- rhombohedral In$_{2}$O$_{3}$(0001) surface, 7.3 Å film: LDA calculated energy band gap 1.8 eV; vs expt.: bulk In2O3 (corundum type, R-3c): band gap 3.0 eV (approximate)
- Ta$_{2}$WMo$_{2}$(010) surface in No. 69, 4.6 Å film: PBEsol average nearest-neighbour interatomic distance 2.607 angstrom, vertical distance between the film's topmost and bottommost nuclei 2.325 angstrom, shortest interatomic distance d$_{min}$ 2.494 angstrom
- Sc2Ge2S5 in P-3m1, sheet, 2 layers: LDA m$_{h}$* (harmonic average over directions) 0.448 m0
- rutile VO$_{2}$(001) surface, 4.2 Å film: revPBE net magnetization 0.1 Bohr magnetons per atom
- SnGe$_{7}$Se$_{5}$S$_{3}$ in No. 6: rev-vdW-DF2 mean separation ⟨d⟩ between sulfur and its 3 closest neighbors 2.523 angstrom
- BiSbSTe2 in Cm, (010) surface, 8.4 Å film: HSE06+D3(BJ) calculated smallest direct gap 1.088 eV
- CoNi$_{2}$Si$_{6}$ in No. 71, point defect Al$_{\mathrm{Si}}$ (next to 2 Co and 2 Ni), 1 in 24: r2SCAN+SOC (remark: doubtful: it includes the strain energy of another functional's geometry) substitution energy E$_{sub}$ -0.4 eV
- CoCu in No. 166: MEAM (force field) K$_{0}$ 197 GPa
- alpha-LaC$_{2}$(001) surface, 9.8 Å film: r2SCAN density of electronic states g(E) within roughly 0.2 eV on either side of the Fermi level 0.405 states/eV per atom
- Co in Fm-3m: PBE net magnetization 1.7 Bohr magnetons per atom; vs expt.: saturation moment per atom 1.7 μB (close-packed cubic)
- WSn$_{2}$ in No. 180: PBE V/N 20 Å3/atom
- R8 Ge, point defect Si$_{\mathrm{Ge}}$ (site 1 of 2), 1 in 32: PBEsol density of electronic states g(E) within roughly 0.4 eV on either side of the Fermi level 0.144 states/eV per atom
- ZrSSe in No. 8, two-dimensional structure, 2 layers: r2SCANh (remark: doubtful) electron affinity 5.1 eV
- InGaS$_{2}$(100) surface in No. 31, 3.8 Å film: PBE calculated smallest direct gap 1.436 eV
- SnGeO$_{4}$ in No. 65, neutral point defect Ge$_{\mathrm{Sn}}$, 24-atom cell: PBE0+D3(BJ) calculated largest spacing between adjacent energy levels near the Fermi level 3.278 eV, calculated energy of the lowest unoccupied state relative to the highest occupied state 3.278 eV
- AlBSbP in I212121: PBEsol mean separation ⟨d⟩ between phosphorus and its 4 closest neighbors 2.179 angstrom
- 6H-ZnSe, point defect Al$_{\mathrm{Zn}}$ (site 1 of 3), 1 in 18: PBEsol (remark: doubtful) substitution energy E$_{sub}$ 1.0 eV
- Sc$_{3}$In$_{5}$BAl$_{3}$N$_{12}$ in No. 157: r2SCAN+D3(BJ)-ATM m$_{h}$* (harmonic average over directions) 0.856 m0
- Hf$_{2}$ZrS$_{6}$ in No. 12, two-dimensional structure, 2 layers: LDA calculated smallest direct gap 1.036 eV
- ZrTiH$_{4}$ in No. 12, neutral point defect v$_{\mathrm{Ti}}$, 24-atom cell, from the pure elements: PBEsol formation energy E$_{f}$ 2.9 eV
- WAl$_{4}$ in No. 1: PBE (remark: doubtful) density of electronic states g(E) within roughly 0.4 eV on either side of the Fermi level 0.288 states/eV per atom
- CaAlSi, (11$\bar{2}$0) slab, about 10 Å thick (on the ordered crystal's own axes), with Sr for the outermost Ca: PBE calculated energy band gap 0.0 eV
- MnCo$_{2}$(0001) surface in No. 164, 17.6 Å film: LDA (remark: doubtful) electron work function 5.2 eV
- RuFe2Ni in P4/mmm: r2SCAN net magnetization 2.1 Bohr magnetons per atom